Calculated properties

## Na2ZrO3 in C2/c
DFT-r2SCAN results
density: 4.13 g/cm³
energy above competing phases: -162 meV/atom
cohesive energy: 5.54 eV/atom
experiment: Na2ZrO3 (hexagonal): density 4 g/cm³

## ordered HgTe₀.₅Se₀.₂₅S₀.₂₅ in I-42m
r2SCAN+rVV10 results
density: 7.85 g/cm³
energy above competing phases: 37 meV/atom
cohesive energy: 1.89 eV/atom
states at Fermi level: 0.01 per eV per atom

## magnesium phosphide MgP₂ in Pna2₁
DFT-r2SCAN results
density: 2.07 g/cm³
energy above competing phases: 63 meV/atom
cohesive energy: 3.31 eV/atom

## actinium tantalum oxide AcTaO₄ in I4₁/a
DFT-r2SCAN results
density: 8.54 g/cm³
cohesive energy: 7.28 eV/atom

## magnesium indium oxide Mg₉In₂O₁₂ in C2/m
DFT-r2SCAN results
density: 4.50 g/cm³
energy above competing phases: 41 meV/atom
cohesive energy: 5.05 eV/atom

## Sn₂InTe₂I in Cmcm
r2SCAN+rVV10 results
density: 6.15 g/cm³
energy above competing phases: 41 meV/atom
cohesive energy: 3.00 eV/atom

## strontium nickel iridium arsenide Sr₃Ni₄Ir₂As₆ in Immm
DFT-r2SCAN results
density: 7.72 g/cm³
energy above competing phases: 29 meV/atom
cohesive energy: 4.39 eV/atom
states at Fermi level: 0.50 per eV per atom

## barium strontium ytterbium sulfide Ba₂Sr₆YbS₉ in P-31m
r2SCANh results
density: 4.13 g/cm³
energy above competing phases: 28 meV/atom

## InOBr in Pmmn
rev-vdW-DF2 results
density: 5.37 g/cm³
energy above competing phases: -1 meV/atom

## Mg₅In₂Ga₄O₂₄P₄ in C2/m
DFT-r2SCAN results
density: 4.45 g/cm³
energy above competing phases: 69 meV/atom
cohesive energy: 5.17 eV/atom

## sodium tin oxide Na₂SnO₃ in C2/c
DFT-r2SCAN results
density: 4.90 g/cm³
energy above competing phases: -107 meV/atom
cohesive energy: 4.25 eV/atom

## lanthanum cobalt germanide LaCoGe in P4/nmm
DFT-r2SCAN results
density: 7.12 g/cm³
energy above competing phases: 33 meV/atom
states at Fermi level: 0.35 per eV per atom

## TiFePt₂ intermetallic in Pmmn
DFT-r2SCAN results
density: 14.07 g/cm³
energy above competing phases: 37 meV/atom
cohesive energy: 5.92 eV/atom
states at Fermi level: 0.63 per eV per atom

## iron gallium boride Fe₅GaB₂ in I4/mcm
DFT-r2SCAN results
density: 7.49 g/cm³
energy above competing phases: 56 meV/atom
cohesive energy: 4.97 eV/atom
states at Fermi level: 0.45 per eV per atom

## Gd₃As₅O₁₂ in I-43m
DFT-r2SCAN results
density: 5.76 g/cm³
energy above competing phases: 49 meV/atom
cohesive energy: 5.29 eV/atom

## Cs3KW2O8 in P-3m1
r2SCAN+U results
density: 5.03 g/cm³